{"compound": "Pt₄NiCu₅", "space_group": "P4/mmm", "system": "+1% biaxial strain parallel to (001)", "method": "r²SCAN", "remark": "doubtful", "electronic density of states near the Fermi level (within about 0.2 eV) [states/eV per atom]": 0.899, "spin polarization P close to the Fermi level [%]": -30.99, "largest local spin magnetic moment μ_spin [μ_B]": 0.478}
{"compound": "L12 TaCo₃", "space_group": "Pm-3m", "system": "+3% uniaxial deformation along [111], cell otherwise fixed", "method": "GGA-PBEsol", "electronic density of states near the Fermi level (within about 0.2 eV) [states/eV per atom]": 1.062, "Fermi velocity averaged over the Fermi surface [10⁵ m/s]": 2.395, "strain-induced change in total energy [meV/atom]": 15.83, "axial stress under uniaxial loading (tensile positive) [GPa]": 14.24}
{"compound": "BePb₃S₂Se₂", "space_group": "R3m", "method": "GGA-PBEsol", "hole conductivity effective mass (directional harmonic mean) [mₑ]": 0.568}
{"compound": "LiSc₂RuO₆", "space_group": "C2/m", "method": "PBEsol+DMFT", "maximum PM-phase persistent d-shell moment [μ_B]": 2.350, "largest instantaneous d-shell magnetic moment [μ_B]": 2.665}
{"compound": "Ga₄Al₃N₇", "space_group": "R3m", "method": "r²SCAN+rVV10", "m_e* [mₑ]": 0.36}
{"compound": "TiMo3", "space_group": "Fm-3m", "method": "r²SCAN", "a-axis length [angstrom]": 6.297, "density ρ [g cm⁻³]": 8.932, "average distance from each atom to its closest neighbor [angstrom]": 2.727}
{"compound": "LaY5Sc2O12", "space_group": "P1", "system": "at 3 GPa", "method": "GGA-PBEsol", "cell volume per atom [Å³/atom]": 14.0}
{"compound": "C₁₈H₁₄N₂S₄", "space_group": "P2₁/c", "system": "+1% biaxial strain parallel to (100)", "method": "r²SCAN+D4", "remark": "doubtful", "m_e* [mₑ]": 3.53}
{"compound": "Mn₃Ni", "space_group": "I4/mmm", "method": "MEAM (force field)", "lowest Γ-point phonon frequency excluding acoustic modes (imaginary reported as negative) [cm⁻¹]": 115.1}
{"compound": "FeRh4AuGa2", "space_group": "P4/mmm", "system": "-3% biaxial strain in the (001) plane", "method": "HSE06", "magnetic moment [μB/atom]": 0.58}
{"compound": "CsIF6", "space_group": "R-3m", "method": "r²SCAN", "formation enthalpy [eV atom⁻¹]": -2.07}
{"compound": "Kr", "space_group": "Fm-3m", "system": "+3% biaxial strain parallel to (111)", "method": "rVV10", "hole conductivity effective mass (directional harmonic mean) [mₑ]": 1.661, "strain-induced change in total energy [meV/atom]": 1.577, "mean in-plane stress (negative in compression) [GPa]": 0.285}